r²SCAN gives Cu3Li4Mn3O16Sb2 [Cm] (remark: the magnetic order is undecided) a net spin moment of 0.00 μB per atom.